Calculated properties

With DFT (r2SCAN), we obtain for trigonal AuCuGa (P3m1, No. 156) an in-plane ρλ product of 9.387 10⁻¹⁶ Ω m² and an out-of-plane (c-axis) ρλ product of 11.17 10⁻¹⁶ Ω m².

With DFT (PBEsol), we obtain for tetragonal TiRh₂Li (P4/mmm, No. 123) an E_form of -0.6 eV atom⁻¹.

Calculations on LuOsSi3 (I4mm) with revTPSS yield a DOS near EF (about ±0.2 eV) of 0.369 states/eV per atom.

With r2SCAN+SOC, we obtain for tetragonal Ca₂LaAlN (P4/mmm, No. 123) an E_form of -0.7 eV atom⁻¹.